At the DFT (r2SCAN) level, hexagonal CaPd₆Sb₄ (No. 187) shows an electron occupation of the 4d subshell per palladium atom of 9.4, a centroid of the occupied Pd 4d PDOS (EF = 0) of -3.37 eV, an electron occupation of the 5s subshell per antimony atom of 1.6, a centroid of the occupied Sb 5s PDOS (EF = 0) of -10.11 eV, an electron occupation of the 5p subshell per antimony atom of 3.5 and a centroid of the occupied Sb 5p PDOS (EF = 0) of -3.92 eV.
According to r2SCAN+rVV10, rhombohedral BaPuCl₆ (No. 148) has a me* of 39.00 mₑ.
According to DFT (r2SCAN), tetragonal PdCuGa₄ (No. 140) has a CIELAB lightness L* of 86, a CIELAB a* of -1, a CIE 1976 b* coordinate of 8 and a chroma (C*ab) of 8.
According to hybrid DFT (HSE06), triclinic C₁₂H₉Cl₂N₃O₄ (No. 2) has a theoretical minimum direct energy gap of 4.00 eV and a theoretical Eg (with SOC) of 4.00 eV.
According to r2SCAN+rVV10, anti-Th3P4-type La₄Sb₃ has a small-sphere absorption in water over the 400–700 nm range of 13 μm²/μm³ and a small-sphere absorption in water over the 700–1350 nm range of 10 μm²/μm³.
At the r2SCAN+rVV10 shifted to the HSE06 gap level, monoclinic K₂Pb₂USe₆ (No. 12) shows a refractive index in the long-wavelength limit of 2.61, a high-frequency dielectric constant of 6.81, a refractive index n (λ = 589 nm) of 3.14, a long-wavelength Δn of 0.419, an optical anisotropy Δn (589 nm) of 0.919 and a direct-transition absorption onset at α = 1 × 10⁴ cm⁻¹ of 2.21 eV.
At the DFT (r2SCAN) level, tetragonal NbRh₂Cu (No. 123) shows a density of states at the Fermi level of 0.22 per eV per atom.
According to r2SCAN+rVV10, tetragonal RbMgBrCl₂ (No. 123) has an electron occupation of the 4p subshell per rubidium atom of 6.0, a centre of gravity of the occupied Rb 4p states with respect to the top of the valence band of -8.86 eV, an electron occupation of the 4p subshell per bromine atom of 5.8, a centre of gravity of the occupied Br 4p states with respect to the top of the valence band of -1.20 eV, an electron occupation of the 3p subshell per chlorine atom of 5.8 and a centre of gravity of the occupied Cl 3p states with respect to the top of the valence band of -1.68 eV.